Computed values

Task: estimate the DFT (PBEsol) result for cation-codoped polar orthorhombic HfO₂ containing Al (6.25% of cation sites) and W (3.12% of cation sites) (zero external stress, one Hf₂₉Al₂WO₆₄ SQS supercell, one domain, index 1 for the long axis and 3 for the polar axis, pointing along P relative to fluorite) (remark: not checked against measurements).
Answer: elastic constant C44 85 GPa, elastic constant C55 77 GPa and elastic constant C66 117 GPa

Q: What does DFT-LDA give for polar orthorhombic (Pca21) Hf0.5Zr0.5O2 with C on 3.12% of the anion sites and compensating vacancies on 3.12% of the O sites (stress-free, one quasi-random Hf16Zr16C2O60 cell, single domain, axis 1 the long one and 3 along the polarization as counted from fluorite) (remark: not checked against measurements)?
A: The elastic constant C44 is 75 GPa, the elastic constant C55 is 80 GPa and the elastic constant C66 is 111 GPa.

Q: What does DFT (PBEsol) give for Pca2_1 HfO₂:(La,Si) with 12.5% La and 6.25% Si on the cation sublattice and 3.12% charge-compensating V_O on the O sublattice (zero external stress, one Hf₂₆La₄Si₂O₆₂ SQS supercell, one domain, index 1 for the long axis and 3 for the polar axis, pointing along P relative to fluorite) (remark: not checked against measurements)?
A: The elastic constant C44 is 43 GPa, the elastic constant C55 is 46 GPa and the elastic constant C66 is 81 GPa.

Task: estimate the r2SCAN+rVV10 result for cation-codoped polar orthorhombic HfO₂ containing Sc (9.38% of cation sites) and V (9.38% of cation sites) (zero external stress, one Hf₂₆Sc₃V₃O₆₄ SQS supercell, one domain, index 1 for the long axis and 3 for the polar axis, pointing along P relative to fluorite) (remark: not checked against measurements).
Answer: elastic constant C44 79 GPa, elastic constant C55 34 GPa and elastic constant C66 88 GPa

Q: What does hybrid DFT (HSE06) give for polar o-Hf₀.₇₅Zr₀.₂₅O₂ with 6.25% of the cations replaced by Si (zero external stress, one Hf₂₃Zr₇Si₂O₆₄ SQS supercell, one domain, index 1 for the long axis and 3 for the polar axis, pointing along P relative to fluorite) (remark: not checked against measurements)?
A: The elastic constant C44 is 86 GPa, the elastic constant C55 is 18 GPa and the elastic constant C66 is 94 GPa.

Q: What does r2SCAN+rVV10 give for cation-codoped polar orthorhombic Hf₀.₅Zr₀.₅O₂ containing Sr (6.25% of cation sites) and Nb (12.5% of cation sites) (zero external stress, one Hf₁₃Zr₁₃Nb₄Sr₂O₆₄ SQS supercell, one domain, index 1 for the long axis and 3 for the polar axis, pointing along P relative to fluorite) (remark: not checked against measurements)?
A: The elastic constant C44 is 79 GPa, the elastic constant C55 is 73 GPa and the elastic constant C66 is 107 GPa.

Task: estimate the DFT-LDA result for Ce-doped Pca21 ZrO₂, 12.5% of cation sites, with (100)-layered dopants occupying adjacent cation planes in sequence (fully relaxed (zero stress), Zr₂₈Ce₄O₆₄ supercell, single ferroelectric domain, Voigt axes 1 ∥ long lattice vector and 3 ∥ P counted from fluorite) (remark: not checked against measurements).
Answer: elastic constant C44 82 GPa, elastic constant C55 85 GPa and elastic constant C66 117 GPa

Q: What does hybrid DFT (HSE06) give for polar orthorhombic (Pca21) HfO2 with Mg on 3.12% of the cation sites and Nb on 6.25% of the cation sites (stress-free, one quasi-random Hf29Nb2MgO64 cell, single domain, axis 1 the long one and 3 along the polarization as counted from fluorite) (remark: not checked against measurements)?
A: The elastic constant C44 is 95 GPa, the elastic constant C55 is 85 GPa and the elastic constant C66 is 128 GPa.

Task: estimate the hybrid DFT (HSE06) result for cation-codoped polar orthorhombic ZrO₂ containing Y (6.25% of cation sites) and W (3.12% of cation sites) (zero external stress, one Zr₂₉Y₂WO₆₄ SQS supercell, one domain, index 1 for the long axis and 3 for the polar axis, pointing along P relative to fluorite) (remark: not checked against measurements).
Answer: elastic constant C44 86 GPa, elastic constant C55 74 GPa and elastic constant C66 114 GPa

Q: What does DFT (r2SCAN) give for La-substituted polar orthorhombic Hf₀.₂₅Zr₀.₇₅O₂ with La on 12.5% of cation sites and 3.12% of the O sites vacant to compensate it (zero external stress, one Zr₂₁Hf₇La₄O₆₂ SQS supercell, one domain, index 1 for the long axis and 3 for the polar axis, pointing along P relative to fluorite) (remark: not checked against measurements; the polar phase is strongly distorted)?
A: The elastic constant C44 is 66 GPa, the elastic constant C55 is 55 GPa and the elastic constant C66 is 74 GPa.

Task: estimate the DFT (PBEsol) result for cation-codoped polar orthorhombic Hf₀.₅Zr₀.₅O₂ containing Ge (3.12% of cation sites) and Ce (3.12% of cation sites) (zero external stress, one Hf₁₅Zr₁₅GeCeO₆₄ SQS supercell, one domain, index 1 for the long axis and 3 for the polar axis, pointing along P relative to fluorite) (remark: not checked against measurements).
Answer: elastic constant C44 81 GPa, elastic constant C55 79 GPa and elastic constant C66 116 GPa